Calculated properties

Q: What does r2SCAN ΔSCF on r2SCAN+rVV10 geometries give for a Mo atom (bonded to O and 4 Cl, and to Al and Ru of the surface) of intact adsorbed MoOCl4 on bare RuAl(110) (coverage 1.00 per nm²) (remark: its lab check passed, but had no case like this; its calibration, in a metal, may not carry over; at best metastable, as a reacted form is lower; less sure for a transition metal in a compound)?
A: The core-level Mo 3d5/2 binding energy (from the Fermi level, calibrated to one measured line) is 228.59 eV.

Q: What does r2SCAN on HSE06 geometries give for a vacancy of N in Si2N2O in Cmc21 (charge -2, spin 1/2, about C1 symmetry)?
A: The net spin on all the N atoms is 0.21 electrons, the net spin on all the O atoms is 0.11 electrons and the net spin on all the Si atoms is 0.68 electrons.

Task: estimate the r2SCAN+rVV10 result for a surface Ru atom (bonded to H and 9 Ru; 1.2 Å below the adsorbate-free surface's top heavy atom) beside intact adsorbed GaMe3 on Ru(0001), with a quarter layer of O in hcp hollows (2×2) (coverage 0.99 per nm²) (remark: at best metastable, as a reacted form is lower).
Answer: bond length Ru-H 2.00 Å, shortest bond length Ru-Ru 2.58 Å and longest bond length Ru-Ru 2.72 Å

Q: What does optB88-vdW//r2SCAN+rVV10 give for the reaction O-H* + Ru(EtCp)2 → O-Ru(EtCp)* + EtCpH (Ru(EtCp)2 = bis(ethylcyclopentadienyl)ruthenium) at a full inhibitor layer of aniline (bound by aniline + OH* → C6H6N* + H2O; 3.6 per nm²), less one molecule per cell, on wurtzite CoO(0001) with 5.7 bridging OH per nm² (a model of cobalt's native oxide) (1.40 nm² cell) (remark: not checked against measurements; the reference layer relaxed to a lower form; this method nearly closes the oxide's gap)?
A: The transition-state energy (relative to the separated reactants) is 1.88 eV, the activation barrier (from the adsorbed state) is 3.26 eV, the shift of the transition-state energy by the inhibitor (inhibited less uninhibited surface, each at its best site) is 1.26 eV, the reaction energy (from the separated reactants to the adsorbed products) is 0.40 eV and the reaction energy (from the separated reactants to the separated products) is 1.16 eV.